Simulation summary

| formula | symmetry | theory | electron density of states mass [m_e] | effective density of conduction states at 300 K [per cm³] | distance to the next conduction band [eV] | hole mass [m_e] | hole density of states mass [m_e] | effective density of valence states at 300 K [per cm³] |
|---|---|---|---|---|---|---|---|---|
| LaO2SeY | P2_1/m | r2SCAN meta-GGA | 1.6 | 5.1e+19 | 0.00 | 0.85 | 1.3 | 3.8e+19 |